DFT results

At the the study of a defect (r²SCAN, against HSE06's band edges) level, H_i in Zn2SnGeAs4 [I-4] shows a defect formation energy at mid-gap under the most favorable growth conditions of 1.61 eV. At the the study of a defect (r²SCAN, against HSE06's band edges) level, H_i in Sc3O4F [C2/m] shows a defect formation energy at mid-gap under the most favorable growth conditions of 0.58 eV. At the the study of a defect (r²SCAN, against HSE06's band edges, with one trapped carrier's self-interaction removed) level, Na_Sr in Sr2PtHfO6 [P21/c] shows a defect formation energy at mid-gap under the most favorable growth conditions of 0.42 eV. According to the study of a defect (r²SCAN+rVV10, against HSE06's band edges), Zn_La in LaMg3Sb3 [R-3] has a defect formation energy at mid-gap under the most favorable growth conditions of 1.33 eV. According to the study of a defect (r²SCAN, against HSE06's band edges), H_i in Cu2ZnSiS4 [Pmn21] has a defect formation energy at mid-gap under the most favorable growth conditions of 1.94 eV. According to the study of a defect (r²SCAN+rVV10, against HSE06's band edges), H_i in BeHgGe2As4 [I-4] has a defect formation energy at mid-gap under the most favorable growth conditions of 1.70 eV. According to the study of a defect (r²SCAN, against HSE06's band edges), H_i in ScZnPO [R-3m] has a defect formation energy at mid-gap under the most favorable growth conditions of 0.80 eV. According to the study of a defect (r²SCAN, against HSE06's band edges), Cu_i in ordered Ga0.25Al0.75N [I-42m] has a defect formation energy at mid-gap under the most favorable growth conditions of 4.17 eV and a Cu_i formation energy (EF at midgap, elemental Cu reference) of 4.12 eV.